Computed values

## CaInGeH (space group P3m1, no. 156)
HISS results
C13: 18.72 GPa
C33: 55.80 GPa
C44: 27.71 GPa
ν (Hill average): 0.216
polycrystalline longitudinal sound velocity: 4.411 km/s
transverse acoustic velocity vT in polycrystalline form: 2.653 km/s

## Nb4VGe (space group Amm2, no. 38)
revTPSS results
remark: doubtful: it includes the strain energy of another functional's geometry
formation energy: -0.19 eV per atom